| compound | symmetry | theory | enthalpy of formation [eV/atom] |
|---|---|---|---|
| Na3Tl2Br5 | C2/m, no. 12 | HSE06 | -1.42 |